Simulation summary

Formula  Space group  System  experiment  Functional  Remark  Result
NbIr2  P6/mmm  -  -  r2SCAN  -  density of states within about 0.2 eV of the Fermi level 1.056 states/eV per atom; mean Fermi velocity 4.892 10⁵ m/s; shear modulus (Hill average) 70.67 GPa; Young's modulus (Hill average) 196.3 GPa; elastic constant C11 452.1 GPa; elastic constant C12 357.9 GPa
MoO2  Pa-3  -  MoO2 (monoclinic, P21/c): formation enthalpy = -586 kJ/mol (298 K)  LDA  doubtful: it includes the strain energy of another functional's geometry  energy of formation -2.00 eV per atom
TaSn2S2Se4  C2/m  -  -  TASK  -  density of states within about 0.2 eV of the Fermi level 0.161 states/eV per atom
LiVPt2  P4/mmm  -  -  PBEsol  without LO-TO splitting  top optical phonon 468 cm⁻¹
Ta2GaC  R-3m  -  -  HSE06  -  density of states within about 0.2 eV of the Fermi level 0.390 states/eV per atom; mean Fermi velocity 6.019 10⁵ m/s
cubic YOH  F-43m  -  -  r2SCAN  -  mean electron mass 0.65 electron masses
P3Cl14Br  I4/m  -  -  HSE06  doubtful  hole mass (harmonic mean over directions) 8.350 m_e
WMoIrRh  Pmmm  -  -  LDA  -  volume 14.3 Å³ per atom
Co4PtNi4  I4/mmm  uniaxially strained by -1.2% along [100]  -  r2SCAN  -  lattice constant c 3.595 Å; density 11.02 g/cm³; mean distance to the nearest neighbour 2.413 Å; shortest distance from Ni to its first shell of neighbours 2.437 Å; longest distance from Ni to its first shell of neighbours 2.592 Å; mean transverse strain 0.351 %
Au4AgGa  Cmmm  -  -  r²SCAN+rVV10  -  energy of formation -0.05 eV per atom
LiYbCd  P-6m2  uniaxially strained by -1.5% along [11-20]  -  rMS-RPBEl  -  density of states within about 0.2 eV of the Fermi level 0.673 states/eV per atom
NiO  Fm-3m  -0.8% (001) biaxial strain  -  WC  not the ground state  net moment 0.77 μB per atom
Na2SnS2Te  Imm2  -  -  PBEsol  -  energy of formation -0.71 eV per atom
Al4GaN4As  I-4m2  uniaxially strained by +3% along [001]  -  HSE06  -  calculated band gap 0.00 eV
delafossite PdCoO2  -  uniaxially strained by +1% along [0001]  -  r2SCAN  -  mean transverse strain -0.279 %
GdNiIn4Ge2  R-3m  -  -  MACE-MPA-0 (machine-learned potential)  -  shear modulus (Hill average) 30.24 GPa; Young's modulus (Hill average) 78.08 GPa; elastic constant C11 108.4 GPa; elastic constant C12 44.31 GPa; elastic constant C13 42.10 GPa; elastic constant C33 88.93 GPa
Sn4GeS4Se6  P3m1  -  -  LDA  doubtful: it includes the strain energy of another functional's geometry  energy of formation -0.34 eV per atom
TiCoSn  P-62m  -  -  PET-OMat-S (machine-learned potential)  -  energy of formation -0.33 eV per atom
γ-GaSe  -  uniaxially strained by +0.8% along [1-100]  -  r²SCAN+D3(BJ)  -  energy relative to the unstrained cell 0.445 meV/atom; uniaxial stress, positive in tension 0.781 GPa
Ba2LuTaO6  P4/mmm  -  -  PBEsol  -  energy of formation -3.13 eV per atom
Mo3VS8  P-6m2  -  -  rSCAN  -  net moment 0.08 μB per atom
face-centered cubic Kr  -  -  electron mass = 0.5 m_e (solid, from Wannier series of methyl iodide impurity, impurity absorption spectra)  r²SCAN+rVV10  -  mean electron mass 0.45 electron masses
B2Cl3I3  P-6  at 0.5 GPa  -  r²SCAN+D3(BJ)  -  volume 32.7 Å³ per atom
TiMoPt4Ag2  P-4m2  -  -  PBEsol+DMFT  -  largest lasting moment of a d shell in the paramagnet 2.367 μB; largest instantaneous moment of a d shell 2.848 μB
ZrTiMn2Co2  Pc  -  -  PBEsol  -  volume 12.8 Å³ per atom
CsBe4Sb3  P4/mmm  -  -  HSE06  doubtful: it includes the strain energy of another functional's geometry  energy of formation 0.01 eV per atom
Cd5Zn2Se7  R3m  -  -  Stillinger-Weber (force field)  -  lowest optical phonon at the zone centre (negative if imaginary) 28.31 cm⁻¹
NbNi2Ag3Al2  P3m1  -  -  PET-OMat-S (machine-learned potential)  -  bulk modulus 122 GPa
TaNbNi  Fmmm  -  -  HSEsol  -  calculated band gap 0.00 eV
CBrF3  Cmc2_1  fixed CClF3 cell  -  RS-DDH  -  calculated smallest direct gap 9.189 eV
Ga3AlN2As2  Pm  -  -  LDA  doubtful: it includes the strain energy of another functional's geometry  energy of formation -0.41 eV per atom
MnS  P4_2/mnm  at 2.5 GPa  -  PBEsol  doubtful  mean electron mass 1.58 electron masses